Computed values

D019 WCo3 ((10-10) plane strained biaxially by +1.6%) was studied in LDA (remark: doubtful: the smearing may have much effect on the result), where its total magnetic moment per atom equals 0.00 μB per atom.
Pd2AgCu3 in I4/mmm, tetragonal (ordered, space group I4/mmm, 67% unlike pairs) was studied in HSE06, where its density of states within about 0.4 eV of the Fermi energy equals 0.179 states/eV per atom.
ScGaN2 in P-3m1, trigonal (in the unit cell of InGaN2) was studied in LDA, where its effective mass of electrons equals 0.28 m₀.
Ni2Co5Cu in Cmmm (on the lattice of Pt2Co5Cu) was studied in HSE06, where its calculated band gap equals 0.00 eV.